{"compound": "Fe2Co", "space_group": "Cmmm, orthorhombic", "method": "r2SCAN", "highest mode slope [cm-1/GPa]": 3.3, "highest mode Gruneisen parameter": 2.06, "least Gruneisen parameter of modes from 50 cm-1": 1.17, "bulk modulus [GPa]": 198}
{"compound": "Cu2HgSnTeSe3", "space_group": "Cm, monoclinic", "method": "r²SCAN+SOC", "remark": "The undoped crystal's own electrons and holes change the coefficient by 10 μV/K or more up to 10²⁰ per cm³ at 300 K, up to 10²⁰ at 600 K and up to 10²⁰ at 900 K, and the second set's often at heavier doping and lower temperature too. Those values, of which some even have their sign reversed, hang on the overlap, and on giving electrons and holes the same relaxation time. r2SCAN can close a real gap", "undoped Seebeck coefficient (third, 300 K) [μV/K]": -14, "undoped Seebeck coefficient (third, 600 K) [μV/K]": -35, "undoped Seebeck coefficient (third, 900 K) [μV/K]": -42}
{"compound": "strontium imide", "space_group": "Pnma, orthorhombic", "method": "r2SCAN", "theoretical least direct gap [eV]": 2.46}
{"compound": "CdGaPS", "space_group": "R3m, rhombohedral", "method": "r2SCAN", "elastic constant (C11) [GPa]": 121, "elastic constant (C12) [GPa]": 44.5, "elastic constant (C13) [GPa]": 43.5, "elastic constant (C33) [GPa]": 150, "elastic constant (C44) [GPa]": 28.6, "elastic constant (C14) [GPa]": -10.6}